Calculated properties

Compound, Space group, Case, Functional, Remark, Result
gas-phase addition Mo((CH3)3CN)2(N(CH3)2)2 + NH3 → Mo((CH3)3CNH)((CH3)3CN)(N(CH3)2)2(NH2), -, -, transition-state theory with Eckart tunneling on PBE0-D3(BJ)//ωB97X-D3(BJ), not checked against measurements; may be far slower at low pressure, "log10 k at 100 °C (high-pressure limit, k in cm³ molecule⁻¹ s⁻¹) -28.8; log10 k at 200 °C (high-pressure limit, k in cm³ molecule⁻¹ s⁻¹) -25.9; log10 k at 300 °C (high-pressure limit, k in cm³ molecule⁻¹ s⁻¹) -24.0; log10 k at 400 °C (high-pressure limit, k in cm³ molecule⁻¹ s⁻¹) -22.5"
rock salt AlN with Si on 18.8% of the cation sites and compensating vacancies on 6.25% of the cation sites, -, "stress-free, one quasi-random Al36Si9N48 cell", HSE06 on r2SCAN+rVV10 geometries, not checked against measurements, "highest occupied level relative to that of the wurtzite phase, aligned at the anions -0.22 eV; lowest unoccupied level relative to that of the wurtzite phase, aligned at the anions 0.26 eV"
yttrium adatom on free-standing monolayer hexagonal BN, -, -, r2SCAN+rVV10, not checked against measurements, formation energy of the neutral defect relative to hcp Y 3.64 eV
"Ge(100)-(2×1), with one Cl on each dimer atom", -, "etch step (*Ge)2GeCl2 + HCl(g) → (*Ge)GeCl3 + *GeH (HCl breaking the Ge-Ge back bond; once the site has reacted with 1 HCl), 1.28 nm² cell", transition-state theory on r2SCAN+rVV10, this method missed its lab check on barriers; includes the strain of a crowded layer, "log10 of the gas-surface reaction rate per open site in s⁻¹ at 1 Torr and 25 °C, gas phase as the initial state -19.2; log10 of the gas-surface reaction rate per open site in s⁻¹ at 1 Torr and 250 °C, gas phase as the initial state -9.7; log10 of the gas-surface reaction rate per open site in s⁻¹ at 1 Torr and 600 °C, gas phase as the initial state -4.6; lg(k/s⁻¹) at 25 °C, reactant already adsorbed -13.3; lg(k/s⁻¹) at 250 °C, reactant already adsorbed -2.8"
sulfur on Al sites in the IrAl(110) / Ta-terminated WC-type TaN(0001) coincidence interface, -, "Γ = 1/1.14 atoms/nm², 9:16 interface supercell, twisted by 5.9°, TaN lattice strained -0.4% and -4.2%", r²SCAN, "not checked against measurements; an idealized interface, with no sites tried inside the TaN", "segregation energy at the most stable site, relative to a substitutional site in bulk IrAl (negative = favorable segregation) -2.43 eV"
O at the Rh(111)/N-terminated wurtzite AlN(000-1) coincidence interface, -, "most stable solute position, Γ = 1/0.75 atoms/nm², 4:3 interface supercell, twisted by 30°, AlN lattice strained -0.1% and -0.1%", r²SCAN, "an idealized interface, with no sites tried inside the AlN", closest O-Rh separation at the solute atom 1.96 angstrom; atoms-in-molecules (AIM) charge of the O solute atom -0.81 e; Voronoi volume V_V of solute O 12.6 Å^3
organosilicate glass (SiCOH) with CH3/Si = 1 (Si22C22O33H66 model), -, "one Ne atom, guest at the saddle point, in the migration bottleneck of one glass model, centred 1.57 Å from the nearest atom before gas insertion, tightest contact Ne to H 2.44 Å", r2SCAN+rVV10, "the glass is a bond-switching model; what the saddle joins is unconfirmed; the barrier is only a lower bound for its path; one of the path's saddles is unconfirmed, so the barrier may be too low", net Bader charge of the neon atom -0.02 e; maximum displacement magnitude among the glass matrix atoms 1.04 angstrom; glass strain energy 0.20 eV
Ni2Al3, P-3m1, "(0001) surface, outer planes as cut: Al/Ni/Al/Ni at depths of 0.0/1.0/1.7/2.4 Å, axes: 4.0 × 4.0 × 4.9 Å", rev-vdW-DF2, not checked against measurements, work function φ 4.43 eV